When indium atom replacing sulfur in a free-standing 1T-HfS2 monolayer is calculated with HSE06 hybrid DFT (remark: such values missed their lab check), the (2+/+) charge transition level above the VBM is 1.26 eV, the (2+/+) charge transition level below the CBM is 0.92 eV and the absolute (+2/+1) transition level (vacuum level = 0) is -5.79 eV.

When S-site Bi (Bi_S) in Ge4SeS3 (P-1) (ordered alloy, Wyckoff position 2i, coordinated by 3 Ge at an average distance of 2.43 Å) is calculated with HSE06 hybrid DFT (remark: spin-orbit coupling matters here, and is left out; not checked against measurements), the (+/0) charge transition level above the VBM is 0.28 eV, the (+/0) charge transition level below the CBM is 1.36 eV, the (0/-) charge transition level above the VBM is 0.52 eV and the (0/-) charge transition level below the CBM is 1.11 eV.

When Ge-site Mo (Mo_Ge) in rutile GeO2 (P4_2/mnm) (overall spin moment 1 μB when the defect charge is +1, 2 μB when it is 0) is calculated with HSE06 hybrid DFT, the (+/0) charge transition level above the VBM is 2.46 eV and the (+/0) charge transition level below the CBM is 1.31 eV.

We ran HSE06 + a hydrogenic model with r2SCAN's band mass on Zn-site Al (Al_Zn) in MgZnO2 (Pmc2_1) (alloy with an ordered atomic arrangement) (remark: the host's gap may be too narrow; this method missed its lab check) and found that its (+/0) charge transition level above the VBM is 3.78 eV and its (+/0) charge transition level below the CBM is 0.08 eV.

When Au on In's site in zinc-blende InP (F-43m) (in its lowest form at each charge) is calculated with r2SCAN meta-GGA, the (-/2-) charge transition level above the VBM is 0.69 eV, the linear pressure coefficient of ε(-1/-2) − E_VBM is 11 meV/GPa and the pressure coefficient of the depth of the (-1/-2) charge transition level below the conduction band edge is 74 meV/GPa.

We ran HISS on O-site N (N_O) in rutile SnO2 (M_tot = 1 μ_B at q = +4, M_tot = 2 μ_B at q = +3, metastable state at q = +3) (remark: it has rearranged away from the named sites; the same atoms are lower as another defect; one charge is never the lowest (negative U); this method missed its lab check) and found that its (4+/3+) charge transition level above the VBM is 3.07 eV and its (4+/3+) charge transition level below the CBM is 0.98 eV.

When N at an interstitial site (N_i) in rhombohedral BaTiO3 is calculated with DD-RSH-CAM (remark: a lower state may be missing; this method missed its lab check), the (3+/2+) charge transition level above the VBM is 2.02 eV, the (3+/2+) charge transition level below the CBM is 3.17 eV, the (0/-) charge transition level above the VBM is 3.49 eV and the (0/-) charge transition level below the CBM is 1.71 eV.

We ran DD-r2SCAN on the Mo-Mg pair (Mo_In–Mg_In) in bixbyite In2O3 (Ia-3) (ground-state configuration in each charge state) (remark: not checked against measurements) and found that its (2+/+) charge transition level above the VBM is 2.24 eV, its linear pressure coefficient of ε(+2/+1) − E_VBM is -11 meV/GPa and its pressure coefficient of the depth of the (+2/+1) charge transition level below the conduction band edge is 46 meV/GPa.